Calculated properties

Calculations on Mo diffusion along the [11̄00] symmetric tilt boundary with a (112̄2) boundary plane in hcp Ru with PBEsol (remark: the same calculation in r2SCAN missed its lab check) yield a Mo_Ru–V_Ru pair migration barrier along [11̄00] of 2.15 eV and a Mo_Ru–V_Ru pair migration barrier along [112̄3̄] of 1.39 eV.